Simulation summary

## aqueous [YBr(H2O)7]²⁺, square antiprismatic, singlet
B3LYP-D4/C-PCM with no outer waters results
Y–Br bond length: 2.918 Å
shortest Y–O_w bond distance: 2.388 Å
maximum Y–O(water) bond length: 2.431 Å